First-principles data

orthorhombic AuCu2Sn [Cmcm, orthorhombic] / DFT-PBE / DOS within ~0.2 eV of EF: 0.274 states/eV per atom
Sn5ZnO6 [Pm] / SevenNet-l3i5+D3(BJ) (machine-learned potential) / min. optical phonon freq. at Γ (imag. as negative): 46.86 cm-1
NaCl-type SSc / DFT-PBE / DOS within ~0.2 eV of EF: 0.515 states/eV per atom / average electron speed at the Fermi level: 7.411 10⁵ m/s
Hf5NbC6 [P-3m1], neutral C vacancy (site 1 of 3), 48-atom cell / DFT-r2SCAN / DOS within ~0.4 eV of EF: 0.215 states/eV per atom
orthorhombic BeS2TeZn2 [Imm2, orthorhombic] / DFT-PBE / calculated energy band gap: 1.3 eV
monoclinic CNTi2 [C2/m, monoclinic], (010)-oriented surface, 7.5 Å film / DFT-r2SCAN (remark: doubtful: it includes the strain energy of another functional's geometry) / surface formation energy: 3.4 J/m^2
monoclinic S2SeSn4Te5 [Pm, monoclinic] / PBE+D3(BJ) / DOS within ~0.4 eV of EF: 0.482 states/eV per atom / energy relative to the composition-weighted average of Sn2SSe3 and Sn2STe3 in their P2/m forms: 8.810 meV atom⁻¹
orthorhombic NiPdSn2 [Pmn21, orthorhombic], (100)-oriented surface, 7.7 Å film / DFT-PBE (remark: doubtful: it includes the strain energy of another functional's geometry) / surface formation energy: 1.0 J/m^2
trigonal Cd2IP [P3m1, trigonal], neutral P-site vacancy, 36-atom cell, from the pure elements / DFT-PBE (remark: doubtful) / energy of formation: 0.7 eV
MoC [P63/mmc], (10-10) surface, 7.5 Å film / DFT-PBEsol / DOS within ~0.2 eV of EF: 0.418 states/eV per atom
monoclinic SSe3Sn2 [P21/m, monoclinic], freestanding sheet, 1 layer / PET-OMat-S+D3(BJ) (machine-learned potential) / cleavage energy Ecl: 0.3 J/m^2
monoclinic AlGa3S6 [Cm, monoclinic] / DFT-PBE / calculated energy band gap: 1.1 eV
2H-CSi / PET-OMat-S (machine-learned potential) / G_VRH: 186.7 GPa / isotropic Young's modulus in the Voigt–Reuss–Hill (VRH) scheme: 431.5 GPa / mixing energy relative to Si and C in the P63/mmc structure: -281.7 meV atom⁻¹ / Poisson's ratio (Hill): 0.156 / polycrystalline longitudinal sound velocity: 12.02 km/s / aggregate shear-wave velocity VS: 7.675 km/s [lab value: CSi (phase not stated): Poisson's ratio 0.17 (single crystal), longitudinal speed of sound 11400 m/s, or 11.4 km/s, transverse speed of sound 7.8 km/s (ceramic, armour-grade tile, density 3.154 g/cm3, ultrasonic); CSi (α, P63mc): shear modulus 179 GPa, Young's modulus 414 GPa (ceramic)]
SrCuP [P63/mmc] / PBE+D3 / DOS within ~0.4 eV of EF: 0.140 states/eV per atom
corundum-type O3Rh2, (0001)-oriented surface, 9.3 Å film / DFT-PBEsol / IP: 5.0 eV
orthorhombic MgO3Zn2 [Immm, orthorhombic], (001)-oriented surface, 4.5 Å film / optB88-vdW (remark: doubtful: it includes the strain energy of another functional's geometry) / surface formation energy: 1.8 J/m^2